First-principles data

formula & symmetry & case & theory & remark & result \\
\hline
Ge1 Ni5 & Cmmm & - & DFT-r2SCAN & - & near-Fermi-level density of states (DOS, window half-width ≈ 0.2 eV) 0.862 states/eV per atom; spin polarisation of the electronic states near the Fermi level -55.19 %; highest spin moment of any atom 0.458 μ_B \\
Mo3 N2 & R$\bar{3}$c & (10$\bar{1}$1) face, 6.2 Å slab & r2SCAN+SOC & doubtful: it includes the strain energy of another functional's geometry & E$_{surf}$ 2.1 J m-2 \\
MgInBi & F-43m & - & DFT-PBEsol & - & shear modulus (VRH average) 13.57 GPa; E$_{VRH}$ 36.54 GPa; C11 69.63 GPa; C12 24.84 GPa; C44 9.58 GPa; Poisson's ratio ν$_{H}$ in the Hill approximation 0.347 \\
K2CuP & Cmcm & neutral P vacancy, 32-atom cell & DD-RSH-CAM & - & calculated largest gap near E$_{F}$ 0.771 eV; calculated electronic gap between occupied and empty levels 0.346 eV; total spin moment per cell 1 μ_B; highest spin moment of any atom 0.042 μ_B \\
Ca1 Ga2 Ni2 & P4/nmm & (100) face, 6.2 Å slab & DFT-r2SCAN & - & near-Fermi-level density of states (DOS, window half-width ≈ 0.2 eV) 0.482 states/eV per atom \\
Mg1 Pd9 V2 & P4/mmm & v$_{Mg}^{0}$ center, 48-atom supercell & DFT-r2SCAN & - & near-Fermi-level density of states (DOS, window half-width ≈ 0.4 eV) 0.932 states/eV per atom; spin polarisation of the electronic states near the Fermi level 34.13 %; total spin moment per cell 9.242 μ_B; highest spin moment of any atom 1.579 μ_B \\
Mg2InBi & Pmmn & (100) surface, 13.3 Å film & rev-vdW-DF2 & doubtful: it includes the strain energy of another functional's geometry & E$_{surf}$ 0.4 J m-2 \\
S1 Se1 Tl1 Y1 & P6$_{3}$mc & (11$\bar{2}$0) face, 4.0 Å slab & DFT-HSE06 & - & average nearest-neighbor distance 2.744 Å; distance between the top and bottom atomic planes of the slab 2.355 Å; separation of the closest pair of atoms 2.577 Å \\
Sc4RhCu2Ga & R-3m & (10-10) surface, 4.0 Å film & r2SCAN+D3(BJ) & - & workfunction 3.2 eV \\
layered LiRhO$_{2}$ & - & Mg$_{Li}$ center, 1 out of 13 & DFT-r2SCAN & - & highest spin moment of any atom 0.095 μ_B \\
La2CoPt3Ge4 & C222 & Pd substituting for Pt (4-fold site), 1 in 9 & DFT-r2SCAN & - & substitution energy 0.4 eV \\
MnPdTe4 & P2/m & - & DFT-HSE06 & - & magnetization M 0.5 μB/atom \\
In1 Sb1 Se1 Te2 & R3m & two-dimensional structure, 2-layer & PBE0@PBE & doubtful & IP 5.1 eV \\
Al1 Ga3 In1 P5 & Cm & (010) face, 3.9 Å slab & DFT-HSE06 & - & average nearest-neighbor distance 2.310 Å; distance between the top and bottom atomic planes of the slab 2.642 Å; separation of the closest pair of atoms 2.284 Å \\
B2 Cd3 O6 & P$\bar{1}$ & V$_{O}^{0}$ center (site 3 of 6), 44-atom supercell & DFT-HSE06 & - & calculated largest gap near E$_{F}$ 2.439 eV; calculated electronic gap between occupied and empty levels 2.439 eV \\
Hf2 S5 Se1 Sn1 & Cm & - & DFT (LDA) & - & calculated band gap E$_{g}$ 0.7 eV \\